With r²SCAN (VASP), we obtain for the H interstitial at the (6,2) double Shockley stacking fault on the (0001) plane in SiC (silicon carbide) (P6$_{3}$mc) (4H polytype, Zhdanov numbers counted towards the Si face, charge +1) (remark: not checked against measurements; a relaxation didn't converge; uncertain by about 0.01 eV from the potential step across the fault) an energy of segregation from the guest's lower-energy side of the polar fault to its preferred site within or next to the fault (negative when bound) of 0.003 eV.